First-principles data

We ran r2SCAN+rVV10 on ordered Hg0.5Zn0.5Te (space group R3m) and found that its net moment is 0.00 μB/atom. We ran DFT (r2SCAN) on NbBeB (space group P6_3/mmc) and found that its net moment is 0.00 μB/atom. When Na2MgF4 (space group Pbca) is calculated with r2SCAN+rVV10, the net moment is 0.00 μB/atom. When CrVO4-type indium phosphate (space group Cmcm) is calculated with r2SCAN+rVV10, the net moment is 0.00 μB/atom. When ScBeAlSi2 (space group P3m1) is calculated with DFT (r2SCAN), the net moment is 0.00 μB/atom. We ran r2SCAN+D4 on Li3H(OH)2 (space group P2_1/m) and found that its net moment is 0.00 μB/atom. When tellurium dioxide (space group Pnma) is calculated with r2SCAN+rVV10, the net moment is 0.00 μB/atom. We ran DFT (r2SCAN) on NaAcS2 (space group P6_3/mmc) and found that its net moment is 0.00 μB/atom. We ran r2SCAN+rVV10 on TlICl (space group I4/mmm) and found that its net moment is 0.00 μB/atom. When ZrZnAl2 (space group I4/mmm) is calculated with DFT (r2SCAN), the net moment is 0.00 μB/atom. When LiAlSi3 (space group P3m1) is calculated with DFT (r2SCAN), the net moment is 0.00 μB/atom. We ran r2SCAN+rVV10 on Na4Tl15Te20 (space group C2) and found that its net moment is 0.00 μB/atom. When Tl2TiS3 (space group P2_1/m) is calculated with DFT (r2SCAN), the net moment is 0.00 μB/atom. When Hf3O (space group P6_3/mmc) is calculated with DFT (r2SCAN), the net moment is 0.00 μB/atom. We ran r2SCAN+rVV10 on CaPbF4 (space group I4_1/amd) and found that its net moment is 0.00 μB/atom. We ran DFT (r2SCAN) on Li2Al3O4N (space group R-3m) and found that its net moment is 0.00 μB/atom.